{"formula": "Mo", "sg": "#229", "case": "hop of a single Al impurity into an adjacent Mo vacancy, jump vector (0.5, 0.5, 0.5) in fractional coordinates, jump length 2.73 Å", "xc": "LAK + a wind-force scattering model", "remark": "the same calculation in r2SCAN missed its lab check; its sign is often wrong in transition metals", "electron-wind coefficient K = Z*_wind ρ for current along the jump (negative for a push along the electron flow) [μΩ·cm]": 47}
{"formula": "a-MoO3 with 4.1 OH/nm² (Mo native oxide model)", "case": "reaction Ru(dmpd)2 → Ru(dmpd)* + dmpd* (Ru(dmpd)2 = bis(2,4-dimethylpentadienyl)ruthenium), simulation cell cross-section 1.46 nm²", "xc": "r2SCAN+rVV10", "remark": "not checked against measurements; one patch of a glass that a learned potential made", "reaction energy from the separated reactants to the adsorbed products, with the surface annealed [eV]": -0.03}
{"formula": "(0001)-oriented alpha-quartz SiO2 substrate with 9.7 geminal surface hydroxyls per nm²", "case": "ordered monolayer of the silanetriol C12H28O3Si (O-H* + R-Si(OH)3 → O-Si(OH)2R* + H2O, R = dodecyl), coverage 4.87 molecules nm⁻², 1 per surface cell", "xc": "rev-vdW-DF2", "remark": "this kind of calculation missed its lab check; such changes were mostly too negative; the silanes aren't cross-linked; includes a rearrangement of the surface", "work function change upon coating (vacuum level shift, no band bending) [eV]": -1.52}
{"formula": "polar orthorhombic Hf0.5Zr0.5O2 (space group Pca2₁)", "case": "fully relaxed (zero stress), one Hf16Zr16O64 SQS realization, single ferroelectric domain, Voigt axes 1 ∥ long lattice vector and 3 ∥ P counted from fluorite", "xc": "DFT-PBEsol", "remark": "not checked against measurements", "d33 piezoelectric coefficient [pm/V]": -2.3, "d31 piezoelectric coefficient [pm/V]": -2.4, "d32 piezoelectric coefficient [pm/V]": -2.4, "d15 piezoelectric coefficient [pm/V]": -2.7, "d24 piezoelectric coefficient [pm/V]": 8.4, "piezoelectric strain coefficient d33,f of a laterally clamped film, along c [pm/V]": -3.82}
{"formula": "InGaZnO4 in a low-density amorphous state at 4.75 g/cm³", "case": "In atom (neighbours O at 2.10, 2.11, 2.15, 2.17 and 2.29 Å; nearest metal Zn at 3.02 Å; 2.97 Å from the defect) at interstitial H (charge +1; as a hydroxyl; nearest metals Ga at 2.5 Å, In at 2.8 Å, In at 2.9 Å, In at 3.0 Å and In at 3.0 Å)", "xc": "LAK ΔSCF on r2SCAN geometries", "remark": "not checked against measurements; a learned potential made the glass; includes a lasting rearrangement of the glass; without the cell's charged background, about 0.2 eV higher per unit of positive charge", "ΔEB(In 3d) with respect to the pristine-film In average [eV]": 0.53}
{"formula": "OH-terminated m-ZrO2(-111) (4.5 bridging OH nm⁻²)", "case": "C atom (in C4H12NSi; bonded to 2 H, N and C; one of 2 alike) of the adsorbed product of the step O-H* + SiH2(NEt2)2 → O-SiH2(NEt2)* + HNEt2, surface concentration Γ = 0.75 nm⁻²", "xc": "HSE06 ΔSCF on r2SCAN+rVV10 geometries", "remark": "not checked against measurements; the product may have lower forms", "core-level C 1s binding-energy shift (relative to C bonded to 2 H, N and C in gaseous SiH2(NEt2)2) [eV]": -0.48}
{"formula": "reaction [RuF5]2(g) + 11/2 SiH3N(CH3)2(g) → Ru2Si3(s) + 5/2 SiF4(g) + 11/2 CH3NCH2(g) + 11 H2(g)", "xc": "ωB97M-V with measured sublimation enthalpies and rev-vdW-DF2's formation energy of the solid", "remark": "this method missed its lab check", "ΔHr at 298 K [eV]": -18.73}
{"formula": "HfO2", "sg": "#29", "case": "V_{O}–Ti_{Hf} pair, lowest-energy configuration for each charge state", "xc": "DFT-r2SCAN", "remark": "not checked against measurements", "V_rel (q = +1, EF = VBM) [Å³]": -3.5, "relaxation volume in charge state +1 with the Fermi level at the conduction band minimum [Å³]": -1.7}
{"formula": "the aqueous cleavage of the Ge-O bond of GeCl2(OH)-OGeH3 (a cluster model of GeO2) by HF with H3O⁺", "case": "3 further explicit waters, etchant at 1 mol/L, its parts already together, associative path", "xc": "PBE0-D3(BJ)/SMD//B3LYP-D4", "remark": "this method missed its lab check; no saddle was found, so a constrained structure stands in for it", "G_rel of the 3rd TS (Ge-O bond-breaking step, T = 25 °C, zero at isolated reactants) [kJ/mol]": 29.2}
{"formula": "ZnO (P63mc) at a doping level of 1.2×10²¹ cm⁻³ (2.78% substitution of Zn by B)", "case": "periodically doped with neutral impurities, r2SCAN cell parameters from before doping, excluding SOC", "xc": "LAK on r2SCAN geometries", "remark": "not checked against measurements", "number of free electrons donated by each dopant atom": 1}
{"formula": "amorphous In-Zn oxide (In:Zn = 5:1)", "case": "In atom (bonded to 5 O; 3.69 Å from the defect) at an O vacancy (charge 0; the missing O was bonded to 3 In and 1 Zn; nearest metals In at 1.8 Å, Zn at 2.4 Å, In at 2.6 Å, In at 2.7 Å and In at 3.0 Å)", "xc": "DFT-r2SCAN", "remark": "such values missed their lab check, which had only other elements; a learned potential made the glass; it may ionize in a larger cell", "¹¹⁵In NQCC (C_Q) [MHz]": 152, "electric-field-gradient (EFG) asymmetry η": 0.83}
{"formula": "the gas-phase dissociation TiEtCl → TiEt + Cl", "xc": "CCSD(T)//ωB97X-D3(BJ)", "remark": "not checked against measurements", "D_0 [eV]": 5.16}
{"formula": "substitutional C at the Ta site 1.2 Å below the Si-terminated TaSi2(10-12) surface", "case": "C displaced from the lattice site after relaxation", "xc": "RPBE on rescaled rev-vdW-DF2 geometries", "remark": "the same calculation in rev-vdW-DF2 missed its lab check on pure metals; metastable, as the impurity lies lower away from the site; reference state: a host atom moved far off its site; reference state: metastable, as the impurity lies lower away from the site", "solute segregation energy (zero at the corresponding site 4.2 Å deep, negative where this site is more stable) [eV]": -1.80}
{"formula": "uncovered Ru(0001) surface", "case": "reaction BCl3 → BCl2* + Cl* (dissociative adsorption), periodic surface cell, 1.01 nm²", "xc": "r2SCAN+rVV10", "transition-state Bader charge of the reacting Ru atom [e]": 0.07, "transition-state Bader charge of the reacting B atom [e]": 1.09, "transition-state Bader charge of the reacting Cl atom [e]": -0.49}
{"formula": "first intermediate in the aqueous cleavage of the Si-N bond of Si(NHSiH3)3-NH2 (a cluster model of silicon nitride) by HF with HCl", "case": "3 further explicit waters, etchant at 1 mol/L, its parts already together, associative path; at this point: adduct", "xc": "ωB97M-V/SMD//B3LYP-D4", "Si-N Wiberg bond order (bond to the leaving group)": 0.44, "IAO partial charge of the central Si [e]": 1.75, "net atomic charge of the leaving N from IAO population analysis [e]": -0.77, "new-bond Si–F Wiberg index": 0.44}
{"formula": "Ga2O3 with an amorphous structure", "case": "Ga atom (neighbours O at 1.82, 1.89 and 1.92 Å; nearest metal Ga at 3.02 Å; 1.72 Å from the defect) with the most spin in its sphere at an O vacancy (charge +1; the missing O was bonded to 3 Ga; nearest metals Ga at 1.7 Å, Ga at 2.0 Å, Ga at 2.3 Å, Ga at 3.1 Å and Ga at 3.2 Å)", "xc": "DFT-r2SCAN", "remark": "a learned potential made the glass; this form is never the stable one in HSE06", "s-projected atomic spin population (PAW sphere) [electrons]": 0.161, "p component of the local spin magnetization in the PAW sphere [electrons]": 0.126, "d-orbital spin population in the atom's PAW sphere [electrons]": 0.000}
{"formula": "Al-terminated CsCl-type NiAl(100) with one adsorbed H atom per cell", "case": "131 Å² surface cell", "xc": "DFT-r2SCAN", "average Al-H bonding distance, added atoms to substrate atoms [angstrom]": 1.60}
{"formula": "bond scission of adsorbed Al(C2H5)3F that gives Al(C2H5)2F* and C2H5* on the Al-terminated (110) surface of Al3Ti", "xc": "optB88-vdW//rev-vdW-DF2", "remark": "this method puts whole depositions too far uphill", "energy of reaction with all species adsorbed separately [eV]": -0.11}
{"formula": "CCHCH2CHC* + O* → CCHCHCHC* + OH* on Ir(111)", "xc": "r2SCAN+rVV10//rev-vdW-DF2", "remark": "the same calculation in rev-vdW-DF2 missed its lab check; a much lower path may exist", "transition-state energy relative to the separately adsorbed reactants [eV]": 1.44}
{"formula": "gas-phase reaction NbFCl4 → NbCl4 + F", "xc": "ωB97M(2)//PBE0-D3(BJ)", "remark": "not checked against measurements", "bond dissociation energy at 298 K (as an enthalpy) [kJ/mol]": 440.7}
{"formula": "In-Ga-Zn oxide (amorphous, 2:1:1 metal atomic ratio)", "case": "In atom (with a share of the trapped electrons; neighbours O at 2.11, 2.17, 2.20 and 2.21 Å; nearest metal In at 2.86 Å; 3.76 Å from the defect) at an O vacancy holding one H (charge -1; as H on metal; the missing O was bonded to 1 In and 2 Ga; nearest metals Ga at 1.9 Å, In at 2.0 Å, Ga at 2.7 Å, Zn at 3.1 Å and Zn at 3.3 Å)", "xc": "DFT-r2SCAN", "remark": "not checked against measurements; a learned potential made the glass; it may ionize in a larger cell; metals trap two of the electrons, and in HSE06 such forms are almost never as stable as charge +1; without the cell's charged background, about 0.2 eV higher per unit of positive charge; with the core hole its sign may differ", "initial-state In 1s binding energy relative to the average for indium in the defect-free film [eV]": 0.01, "initial-state In 1s core-level shift (CLS) from the same atom's binding energy in the pristine structure [eV]": -0.11}
{"formula": "GaAs", "sg": "#216", "case": "under hydrostatic tension", "xc": "DFT-r2SCAN", "engineering volume strain εV at a direction-averaged linear strain of 0.8% [%]": 2.4, "engineering volume strain εV at a direction-averaged linear strain of 2% [%]": 6.1, "engineering volume strain εV at a direction-averaged linear strain of 4% [%]": 12.5, "engineering volume strain εV at a direction-averaged linear strain of 6% [%]": 19.1, "engineering volume strain εV at a direction-averaged linear strain of 8% [%]": 26.0, "engineering volume strain εV at a direction-averaged linear strain of 10% [%]": 33.1}
{"formula": "Si-I", "case": "Si_{i} defect, charge -1, spin 1/2, about C2v symmetry, nucleus: Si with 4 Si at 2.34 to 2.35 Å, 3.98 Å from the atom with the most spin, mean of 4 alike", "xc": "PBEsol on HSE06 geometries", "remark": "probably depends on the cell's size; sensitive to the k-mesh; the isotropic part lacks core polarization", "²⁹Si isotropic hyperfine coupling constant [MHz]": -37.8, "²⁹Si dipolar hyperfine coupling T (A∥ = a_iso + 2T) [MHz]": -0.38}
{"formula": "CdI2-type CoBr2", "xc": "rev-vdW-DF2", "remark": "not checked against measurements; open d shells are described poorly without a U", "Gibbs energy of formation, harmonic approximation, 200 °C, Br2 pressure 1 bar, from solid Co [eV atom⁻¹]": -0.240, "Gibbs energy of formation, harmonic approximation, 300 °C, Br2 pressure 1 bar, from solid Co [eV atom⁻¹]": -0.192, "Gibbs energy of formation, harmonic approximation, 400 °C, Br2 pressure 1 bar, from solid Co [eV atom⁻¹]": -0.144}